We ran r²SCAN on r²SCAN+rVV10 geometries on a C atom (bonded to 3 H and Si; one of 3 alike) of intact adsorbed SiMe3(NEt2) on Mo(110) (clean surface) (coverage 0.89 per nm²) and found that its Q_Bader of C (ground state) is -0.72 e, its q_Bader(C) with the core hole (hole charge included) is -1.47 e, its adsorbate Bader electron gain in the core-hole state (overstates charge transfer) is 0.41 and its peak-to-peak variation of the initial-state carbon 1s shift among like atoms is 0.12 eV. We ran r²SCAN on r²SCAN+rVV10 geometries on a C atom (bonded to 2 H, C and S) of intact adsorbed EtSH on adsorbate-free CoSi₂(111) cut to expose an intact Si-Co-Si sandwich layer (coverage 0.91 per nm²) and found that its Q_Bader of C (ground state) is -0.14 e, its q_Bader(C) with the core hole (hole charge included) is -1.08 e and its adsorbate Bader electron gain in the core-hole state (overstates charge transfer) is 0.57. We ran r²SCAN on r²SCAN+rVV10 geometries on a C atom (in C8H21N2Si; bonded to 3 H and C; one of 6 alike) of reacted SiH2(NHtBu)2 (split into C8H21N2Si (on Si and Ti) and H (on Si)) on clean C54 TiSi₂(001) surface (coverage 0.64 per nm²) (remark: the thin slab distorts; the surface is metastable, as it has a lower form; other products may be lower) and found that its Q_Bader of C (ground state) is 0.03 e and its peak-to-peak variation of the initial-state carbon 1s shift among like atoms is 0.23 eV. We ran r²SCAN on r²SCAN+rVV10 geometries on a C atom (in C11H24N3Zr; bonded to H, 2 C and Zr; one of 5 alike) of reacted ZrCp(NMe2)3 (turned into C11H24N3Zr (with H from the slab, on O)) on OH- and H-passivated Si(100)-2×1 (one of each per dimer, OH lining one side of the row and H the other) (coverage 0.85 per nm²) (remark: other products may be lower) and found that its Q_Bader of C (ground state) is -0.10 e, its q_Bader(C) with the core hole (hole charge included) is -1.27 e, its adsorbate Bader electron gain in the core-hole state (overstates charge transfer) is 0.13 and its peak-to-peak variation of the initial-state carbon 1s shift among like atoms is 0.13 eV.